Simulation summary

When a Si dangling bond (backed by three Si) (charge -1; 0.3 Å into the Si from the Si/SiO2 interface at the channel's upper face; nearest its centre are Si at 0.0 Å, Si at 2.4 Å and Si at 2.4 Å) in a stack of Al-doped HfO2/SiO2 on Si(001) is calculated with PBEsol on HSE06 geometries (remark: atoms' shifts narrowly missed their lab check; one small model of the interface), the defect-induced initial-state Si 2p core-level shift for one atom 3.7 Å from the defect center is -0.38 eV, the defect-induced initial-state Si 2p core-level shift for one atom 3.8 Å from the defect center is -0.37 eV, the defect-induced Si 2p core-level binding energy shift (initial-state approximation, mean of 2 atoms at 3.9 Å from the defect centre, lower-valued of 2 groups there) is -0.33 eV, the defect-induced Si 2p XPS binding energy shift in the initial-state approximation for the one atom of the higher-valued of 2 types located 3.9 Å from the center of the defect is -0.14 eV, the mean initial-state Si 2p core-level shift (CLS) in binding energy due to the defect for 2 atoms at 4.0 Å from its centre is -0.34 eV and the defect-induced initial-state O 1s core-level shift for one atom 4.0 Å from the defect center is -0.16 eV.
We ran ωB97M-V//ωB97X-D3(BJ) on the gas-phase dissociative electron attachment e⁻ + Rh(hfac)(CO) → Rh(CO)⁻ + hfac (hfac: hexafluoroacetylacetonato) (remark: not checked against measurements) and found that its minimum energy thermochemically required for the reaction at 0 K is 2.73 eV.
When the gas-phase ion-pair formation e⁻ + Nb(NtBu)Br3 → NbBr3⁻ + NtBu⁺ (rearranged) + e⁻ is calculated with PBE0-D3(BJ)//ωB97X-D3(BJ) (remark: not checked against measurements; the double hybrid and the other functionals disagree), the minimum energy thermochemically required for the reaction at 0 K is 9.14 eV.
We ran rev-vdW-DF2 on the surface reaction HF(ads) → F(ads) + H(ads) on Mo(110) (remark: not checked against measurements) and found that its ΔE of reaction with adsorbates at infinite separation is -1.68 eV.
When an O atom (bonded to 3 In; 3.92 Å from the defect) at an O vacancy holding one H (charge +1; as H on metal; the missing O was bonded to 1 In, 1 Ga and 2 Zn; nearest metals Ga at 1.9 Å, Zn at 2.1 Å, Zn at 2.5 Å, In at 2.6 Å and Ga at 3.5 Å) in amorphous InGaZnO4 (cooled at 3 K/ps) is calculated with LAK on r2SCAN geometries (remark: such values missed their lab check; a learned potential made the glass), the ¹⁷O quadrupole coupling constant (C_Q) is 3.18 MHz.
We ran HSE06 on r2SCAN geometries on an O atom (bonded to 2 Ga and 1 Zn at 1.80 to 2.30 Å) in gallium zinc oxide (amorphous, 1 Ga per 2 Zn) (melt-quench model no. 1, without defects) (remark: such values missed their lab check; a learned potential made the glass) and found that its ¹⁷O quadrupole coupling constant (C_Q) is -4.78 MHz.
When perovskite SrTiO3 ((110) film at -0.5% biaxial strain, space group Cm) is calculated with HSE06 on r2SCAN+rVV10 geometries (remark: not checked against measurements; its symmetry isn't settled), the calculated Eg is 3.47 eV.
We ran transition-state theory on r2SCAN+rVV10 on a single Ag adatom on the Ta(110) surface (remark: this method missed its lab check on barriers) and found that its hopping rate per path in the easiest direction at 25 °C is 1.7e+07 s⁻¹, its hopping rate per path in the easiest direction at 100 °C is 1.5e+08 s⁻¹, its hopping rate per path in the easiest direction at 250 °C is 1.9e+09 s⁻¹ and its hopping rate per path in the easiest direction at 400 °C is 7.6e+09 s⁻¹.
We ran scalar-relativistic r2SCAN on the Mo–Pd pair (neutral atoms, isolated) (lowest-energy state found, classical scattering from the repulsive branch, as a function of c.m. collision energy) (remark: not checked against measurements) and found that its MTCS at 100 eV is 4.60 Å², its MTCS at 300 eV is 3.04 Å², its MTCS at 1000 eV is 1.79 Å² and its MTCS at 3000 eV is 0.969 Å².
We ran DFT-LDA on gallium- and fluorine-doped tetragonal Hf0.5Zr0.5O2 (space group P42/nmc) with Ga on 6.25% of the cation sites and F on 3.12% of the anion sites (σ = 0, single SQS configuration, Hf15Zr15Ga2O62F2) (remark: not checked against measurements; the cell is held, and may deform if free) and found that its ⟨ε∞⟩ is 5.24.
When the bimolecular gas-phase exchange AlF3 + BH3 → AlHF2 + BH2F is calculated with ωB97X-D3(BJ), the change in entropy from reactants to products at 298 K and 1 bar is 21.4 J/(mol K) and the ΔZPE of reaction is 1.0 kJ/mol.
We ran r2SCAN meta-GGA on Sr-substituted polar orthorhombic ZrO2 with Sr on 3.12% of cation sites and 1.56% of the O sites vacant to compensate it ((111) thin film under 0% biaxial strain, one quasirandom Zr31SrO63 supercell) (remark: not checked against measurements) and found that its a-axis length is 5.296 angstrom, its b-axis lattice constant is 5.078 angstrom and its c is 5.120 angstrom.
We ran r2SCAN+rVV10 on the reaction Si-O + HCl → Si-Cl + H-O of one molecule with one Si-O bond in amorphous-phase SiO2 (attack on Si bonded to 4 O, cleaving one 1.63 Å bond to O that bridges 2 Si at 143°, site chosen for low product energy) (remark: this method missed its lab check on reaction energies; a learned potential made the glass) and found that its overall reaction energy from the free gas molecule and guest-free glass to the product (negative if downhill) is -0.41 eV.
We ran PBE0-D3(BJ)//ωB97X-D3(BJ) on the reaction MoH2F(g) → MoH2(g) + F(g) (remark: not checked against measurements) and found that its bond dissociation energy (BDE) at 0 K is 5.06 eV.
When gaseous AlMe2(OEt) (name: ethoxodimethylaluminium) is calculated with ωB97X-D3(BJ), the zero-point vibrational energy is 3.874 eV.
We ran r2SCAN+rVV10//rev-vdW-DF2 on the reaction CH3CH(CH3)NCH(O)CHNCH(CH3)CH3* → iPr-dad* + O* on Ni(111) (iPr-dad: 1,4-diisopropyl-1,4-diazabutadiene) (remark: the same calculation in rev-vdW-DF2 missed its lab check; its magnetic state may differ from rev-vdW-DF2's) and found that its energy barrier for the surface reaction from the adsorbed initial state is 0.41 eV.
We ran ωB97M-V//ωB97X-D3(BJ) on the gas-phase dissociation PCl2(NEtMe)⁻ → PCl(NEtMe)⁻ + Cl (remark: not checked against measurements) and found that its dissociation energy D_0 is 3.05 eV.
We ran ωB97M-V/SMD//B3LYP-D4 on the second intermediate in the aqueous cleavage of the Si-N bond of Si(NH2)3-NHSiH3 (a cluster model of silicon nitride) by water (3 further explicit waters, in pure water, associative path; at this point: adduct) and found that its Si–N(leaving group) Wiberg bond index is 0.38, its IAO charge on the central Si atom is 1.73 e, its IAO-derived partial atomic charge on the N being displaced is -0.93 e and its Wiberg bond order of the new Si–O bond is 0.73.
When the reaction Cu(CH3C(O)CHC(CH2)O)(acac)* → Cu(acac)* + CH3C(O)CHC(CH2)O* on Al-terminated θ-CuAl2(001) (acac: acetylacetonate) is calculated with harmonic transition-state theory on r2SCAN+rVV10//rev-vdW-DF2 (remark: the same calculation in rev-vdW-DF2 missed its lab check on barriers; the surface itself rearranges; a bond is so stretched that an adsorbate may be little more than its pieces), the decadic logarithm of the forward rate coefficient in s⁻¹ at 200 °C is 7.3, the decadic logarithm of the forward rate coefficient in s⁻¹ at 300 °C is 8.3 and the decadic logarithm of the forward rate coefficient in s⁻¹ at 400 °C is 8.9.
We ran DFT-LDA on a 6-layer stack of H-MoTe2 in AbA BcB AbA BcB AbA BcB stacking (sites lettered from the bottom, anions in capitals) (remark: not checked against measurements; the LDA lacks long-range dispersion) and found that its Eb per interface is 13.62 meV Å⁻².
When an O vacancy holding one H in amorphous In-Ga-Zn oxide (In:Ga:Zn = 3:1:1) (charge +1, with H bonded to In at 1.85 Å, In at 2.04 Å, and 2.68 Å from the nearest O) is calculated with r2SCAN meta-GGA (remark: a learned potential made the glass; this method's wavenumbers just missed their lab check), the frequency of the highest harmonic H mode is 1471 cm-1 and the Bader charge of the hydrogen atom is -0.45 e.
When the gas-phase reaction Ir(acac)(cod) → Ir(CH3)(cod) + CH3C(O)CHCO (acac: acetylacetonate, cod: 1,5-cyclooctadiene) is calculated with r2SCAN+rVV10//PBE0-D3(BJ) (remark: not checked against measurements), the molar reaction enthalpy at 298 K is 318.0 kJ/mol.
We ran r2SCAN meta-GGA on substitutional Al on the Ru site in amorphous Ru72B28 (mean value over the sites sampled) (remark: a learned potential made the glass) and found that its QB(Al) is 2.16 e, its volume of the Bader basin of Al is 4.6 Å^3, its magnetic moment on Al is 0.0 μB and its shortest Al–X distance (X = any atom) is 2.28 angstrom.
We ran r2SCAN+rVV10//rev-vdW-DF2 on adsorbed CHC on Ru(0001) with preadsorbed N at 5.9 atoms/nm² (surface cell area 1.02 nm²) (remark: the same calculation in rev-vdW-DF2 missed its lab check on clean surfaces) and found that its reaction energy of formation from gaseous CH4 and gaseous H2 is 2.92 eV and its weakening of adsorption relative to the clean surface (positive if weaker) is 0.93 eV.
When V_{Si}-O_{i} in beta-Si3N4 (space group P6_3/m) (charge +3, spin 1/2, about C1 symmetry, nucleus: N with 2 N at 1.35 to 1.36 Å and 1 O at 1.37 Å, part of the defect and with the most spin) is calculated with HSE06 hybrid DFT, the smallest-magnitude principal value of the ¹⁴N hyperfine tensor is 31.9 MHz, the nitrogen-14 hyperfine interaction tensor eigenvalue with the middle absolute value is 33.1 MHz, the ¹⁴N hyperfine A-tensor eigenvalue with the largest absolute value is 126 MHz and the core spin-polarisation contribution to the ¹⁴N Fermi contact term is -30.7 MHz.
We ran RPBE//rev-vdW-DF2 on the reaction CH3CH2CH2C* → CH3CH2CHC* + H* on Al/Ir-terminated IrAl(110) (remark: not checked against measurements) and found that its ΔE of reaction with adsorbates at infinite separation is 0.00 eV.
We ran r2SCAN+rVV10 on atomic H adsorbed on bare Pd(111) (coverage 0.95 per nm²) and found that its slab deformation energy is 0.02 eV, its interaction energy (E_int) of the distorted fragments, adsorbate and surface is -3.05 eV, its Ec^nl contribution to E_ads is -0.04 eV, its ΔZPE of adsorption is 0.17 eV and its highest-frequency harmonic mode of the adsorbate is 978 cm-1.
We ran ωB97M-V//ωB97X-D3(BJ) on gaseous AlCl3(NMe3) (name: trichloro(trimethylamine)aluminium) (remark: not checked against measurements) and found that its ionisation energy (vertical) is 10.75 eV, its adiabatic IE to a weakly bound cationic complex of fragments is 9.32 eV and its adiabatic EA with the anion optimized to a complex of weakly interacting fragments is 0.23 eV.
When a freestanding 0.46-nm-thick (111)-oriented thin film of W (space group Im-3m) (conduction along [1-21] at 300 K, 5 atomic planes thick) is calculated with PBEsol + non-self-consistent spin-orbit coupling on rescaled r2SCAN geometries (remark: not checked against measurements; very sensitive to the Fermi level), the Sharvin conductance per unit width with EF shifted by -0.2 eV is 4.23 G₀/nm, the Sharvin conductance per unit width with EF shifted by -0.1 eV is 3.75 G₀/nm, the Sharvin conductance per unit width with EF shifted by +0.1 eV is 1.23 G₀/nm and the Sharvin conductance per unit width with EF shifted by +0.2 eV is 2.17 G₀/nm.
When an additional potassium atom in the amorphous TiO2 matrix (total charge +1, EF halfway between the band edges, sample mean over cells with the metal at each cell's lowest-energy site) is calculated with r2SCAN meta-GGA (remark: not checked against measurements; a learned potential made the glass), the E_sol vs. bulk K is -3.35 eV and the solution energy with a gas-phase K atom as reference is -4.20 eV.
When Chevrel phase LiMo6S8 (r²SCAN geometry) is calculated with r2SCAN meta-GGA, the ballistic-limit conductance per cross-sectional area, current crossing the (0001) plane is 0.255 ×10¹⁵ S/m², the ballistic-limit conductance per cross-sectional area, current crossing the (10-10) plane is 0.213 ×10¹⁵ S/m², the ballistic-limit conductance per cross-sectional area, current crossing the (11-20) plane is 0.212 ×10¹⁵ S/m² and the ballistic-limit conductance per cross-sectional area, current crossing the (10-11) plane is 0.223 ×10¹⁵ S/m².
We ran CCSD(T)//ωB97X-D3(BJ) on gaseous ZnClI (name: chloroiodozinc) (remark: not checked against measurements) and found that its AIE is 9.95 eV and its adiabatic EA is 1.16 eV.